DFT results

Within r²SCAN+rVV10, CrZnSF5 [No. 1] is found to have a calculated widest gap in the density of states around EF of 1.358 eV and a calculated HOMO-LUMO gap of 1.358 eV.

Within PBEsol, V5Pd [No. 12] (remark: without LO-TO splitting) is found to have a highest phonon wavenumber at q = 0 (without LO–TO splitting) of 326 cm-1.

The neutral Ba_{La} defect in BaLa2Se3 [No. 164] (24-atom simulation cell) was studied in HSE06, where its DOS within ~0.4 eV of EF equals 0.319 states/eV per atom.

Within PBEsol, CaPd4P2 [No. 136] is found to have a formation enthalpy of -0.80 eV atom⁻¹.

Li2CdLa3Pd3 [No. 38] was studied in PET-OMAD-S (machine-learned potential), where its formation enthalpy equals -0.60 eV atom⁻¹.

Within HISS, the Ba_{La} defect in LaGe2TaO8 [No. 82] (1 out of 4) is found to have a total spin magnetic moment of the cell of 1 μB and a maximum local spin moment of 0.240 μB.

Within r2SCAN, NaAg2PS4 [No. 121] is found to have a calculated widest gap in the density of states around EF of 2.032 eV and a calculated HOMO-LUMO gap of 2.032 eV.

The (100) surface plane of V-phase Sc2AlSi2 (16.4 Å thick film) was studied in HSE06, where its calculated band-gap energy equals 0.00 eV.

Within r2SCAN, Cs2SnBr4I2 [No. 139] is found to have an atomic volume of 40.1 A^3/atom.

The neutral V_{Zn} defect (12-fold site) in NiAg2Zn5 [No. 139] (32-atom simulation cell) was studied in r²SCAN+rVV10, where its DOS within ~0.4 eV of EF equals 0.259 states/eV per atom.

Within PBEsol, the Hf_{Nb} defect (12-fold site) in Nb2B3 [No. 15] (1 out of 20) is found to have a DOS within ~0.4 eV of EF of 0.276 states/eV per atom.

The (0001) surface plane of ScPd2In2 [No. 164] (10.9 Å thick film) was studied in WC, where its vacuum work function equals 4.11 eV.

Within HSE06, the (100) surface plane of Ru3Ga2Al [No. 65] (8.4 Å thick film) is found to have a calculated band-gap energy of 0.00 eV.

Sc10Ga3As3 [No. 189] was studied in r2SCAN, where its unit-cell parameter a equals 7.933 Å and its unit cell dimension c equals 5.906 Å.

The (010) surface plane of Pd3Au4Cu [No. 12] (10.0 Å thick film) was studied in HSE06, where its vacuum work function equals 5.16 eV.

The Ir_{Os} defect in Li4OsH6 [No. 167] (1 out of 4) was studied in optB88-vdW (remark: doubtful), where its total spin magnetic moment of the cell equals 0.357 μB and its maximum local spin moment equals 0.057 μB.